Simulation summary

r2SCAN+D3(BJ)-ATM gives neutral tantalum on the titanium site in Ti2TaMoS8 (titanium tantalum molybdenum sulfide) [Imm2, #44] (vs. pure elements, 24 atoms/cell) a formation energy of 0.62 eV.
r2SCAN predicts that arsenic replacing aluminum in Ti3AlC2 (titanium aluminium carbide 312) [P63/mmc, #194] (1/8 substitution) has a substitution energy E_sub of -0.85 eV.
HSE06+D3 predicts that a sheet of Zr3S5Te [P31m] (3 layers) has a theoretical minimum vertical band gap of 1.884 eV.
r2SCAN+rVV10 predicts that silicon replacing boron (site 4 of 5) in In2B5N7 [Cm, #8] (1/15 substitution) has a largest atomic spin magnetic moment of 0.099 Bohr magnetons.
HSE06 gives indium replacing aluminum (site 1 of 3) in Pt-Ni-Al compound Pt2NiAl3 [R3m, #160] (1/12 substitution) an electronic DOS in a window of about ±0.4 eV centered on the Fermi energy of 0.362 states/eV per atom.
HSE06 gives the Ti-Fe-Rh compound Ti3FeRh2 [P4/mmm, #123] a theoretical band-gap energy of 0.00 eV.
r2SCAN gives a neutral S vacancy (next to 1 Be and 3 Zn) in Be2Zn3S3Se2 [R3m] (40-atom cell, from the pure elements) a formation energy of 4.22 eV.
PBEsol predicts that a (001)-oriented surface of Hf-Nb-Ru compound Hf5NbRu6 [Immm, #71] (film thickness 6.8 Å) has an electronic DOS in a window of about ±0.2 eV centered on the Fermi energy of 0.721 states/eV per atom.